Computed values

When rhombohedral PtTe (space group R-3m) is calculated with r2SCAN+rVV10 (remark: with most of the surface rearranged), the elongation of the equilibrium crystal habit is 1, the Wulff shape flatness is 2.818, the Wulff area ratio A_{hkl}/A_total for the dominant form is 49 %, the weighted surface energy of the Wulff shape is 0.62 J/m2, the formation energy of a 5-nanometer particle is -0.231 eV per atom and the degree of sphericity of the equilibrium crystal habit is 0.78.